{"compound": "Zn3S2Se", "space_group": "P-4m2", "method": "PBEsol", "calculated electronic band gap [eV]": 1.66}
{"compound": "SrCu4Ag", "space_group": "R3m", "method": "MACE-MPA-0 (machine-learned potential)", "polycrystalline transverse sound velocity [km/s]": 1.645, "Debye temperature from elastic constants [K]": 211.4}
{"compound": "Cd2HgZn3Se6", "space_group": "P3m1", "method": "r2SCAN", "lowest zone-center optical phonon frequency (negative if imaginary) [cm⁻¹]": 19.81, "lattice thermal conductivity at 300 K, averaged over x, y and z [W/(m·K)]": 1.945, "κph(300 K) perpendicular to the c axis [W/(m·K)]": 2.402, "direction-averaged lattice contribution to the thermal conductivity at 300 K with every element isotopically pure [W/(m·K)]": 1.983}
{"compound": "Al6NP2As3", "space_group": "P3m1", "method": "PBEsol", "lowest zone-center optical phonon frequency (negative if imaginary) [cm⁻¹]": 46.82}